## rhenium iridium gallium silicide (ReIrGa5Si) (C2/m)
r2SCAN results
shear modulus: 64 GPa
E-modulus: 165 GPa

## MgZnMo4O8 (F-43m)
r²SCAN+U results
shear modulus: 42 GPa
E-modulus: 117 GPa

## titanium germanide (Ti2Ge) (P4/nmm)
r2SCAN results
shear modulus: 63 GPa
E-modulus: 163 GPa

## Ge7 O16 Si1 (P2)
r2SCAN results
shear modulus: 27 GPa
E-modulus: 56 GPa

## V5ReSi2 (P-4m2)
r2SCAN results
shear modulus: 140 GPa
E-modulus: 350 GPa

## palladium platinum tin silicide (Pd3Pt3SnSi2) (P-6)
r2SCAN results
shear modulus: 51 GPa
E-modulus: 140 GPa

## Al1 Li1 N4 Si1 Sn1 (I-4)
r2SCAN results
shear modulus: 96 GPa
E-modulus: 242 GPa

## Pb2La2O7 (Fd-3m)
r²SCAN+rVV10 results
shear modulus: 68 GPa
E-modulus: 178 GPa

## scandium nickel silicide (Sc2NiSi6) (Cmmm)
r2SCAN results
shear modulus: 80 GPa
E-modulus: 192 GPa

## cobalt aluminum oxide (CoAl3O6) (Pc)
r2SCAN results
shear modulus: 165 GPa
E-modulus: 409 GPa

## Al3VO6 (P1)
r²SCAN+U results
shear modulus: 142 GPa
E-modulus: 357 GPa

## iron antimonide (Fe2Sb) (P-3m1)
r2SCAN results
shear modulus: 53 GPa
E-modulus: 135 GPa

## Cd2 Ga1 Ge2 In1 N6 (I-42d)
r2SCAN results
shear modulus: 76 GPa
E-modulus: 198 GPa

## potassium manganese telluride (KMnTe2) (I-4m2)
r2SCAN results
shear modulus: 9 GPa
E-modulus: 23 GPa

## Zr5H4S2 (I4/mmm)
r2SCAN results
shear modulus: 57 GPa
E-modulus: 148 GPa

## intermetallic MnFe4Co2Al (Pmma)
r2SCAN results
shear modulus: 88 GPa
E-modulus: 223 GPa

## bismuth copper oxide (BiCu6O8) (R-3)
r2SCAN results
shear modulus: 35 GPa
E-modulus: 98 GPa

## barium molybdenum oxide (Ba3Mo2O9) (R-3c)
r²SCAN+U results
shear modulus: 27 GPa
E-modulus: 72 GPa

## CsTi4Ru10Al4As2 (I4/mmm)
r2SCAN results
shear modulus: 58 GPa
E-modulus: 146 GPa

## Nb3Te2Br4 (P-1)
r²SCAN+D4 results
shear modulus: 17 GPa
E-modulus: 42 GPa

## sodium indium gallium oxide (Na5In2Ga3O10) (P-1)
r²SCAN+rVV10 results
shear modulus: 76 GPa
E-modulus: 190 GPa

## lutetium manganese silicide (Lu2MnSi4) (Amm2)
r2SCAN results
shear modulus: 63 GPa
E-modulus: 152 GPa

## intermetallic Hf4Pd7Zn4 (P-43m)
r2SCAN results
shear modulus: 30 GPa
E-modulus: 84 GPa

## Ca2 F2 Mg1 Se2 (R-3m)
r2SCAN results
shear modulus: 40 GPa
E-modulus: 101 GPa

## intermetallic YScMg6 (P-43m)
r2SCAN results
shear modulus: 19 GPa
E-modulus: 50 GPa

## Cs3SeS4 (P1)
r²SCAN+rVV10 results
shear modulus: 7 GPa
E-modulus: 18 GPa

## Al3O4(OH) (P-1)
r2SCAN results
shear modulus: 130 GPa
E-modulus: 320 GPa

## CaMn(BO3)2 (R-3)
r²SCAN+rVV10 results
shear modulus: 72 GPa
E-modulus: 184 GPa

## MgV2F12 (P21)
r²SCAN+U+rVV10 results
shear modulus: 15 GPa
E-modulus: 37 GPa

## indium chromium oxide (In2Cr3O12) (Ia-3d)
r2SCAN results
shear modulus: 23 GPa
E-modulus: 58 GPa

## Br4 F3 H1 Rb8 (R-3m)
r²SCAN+rVV10 results
shear modulus: 10 GPa
E-modulus: 24 GPa

## scandium zirconium nitride (Sc2Zr7N10) (C2/m)
r2SCAN results
shear modulus: 158 GPa
E-modulus: 384 GPa